Calculations on KAs4O6Br [P6/mmm] with hybrid DFT (HSE06) yield a calculated least direct gap of 4.59 eV.

With hybrid DFT (HSE06), we obtain for SrPb2F6 [Immm] a calculated least direct gap of 6.25 eV, a density of 6.62 g/cm³ and an energy above competing phases of 0 meV/atom.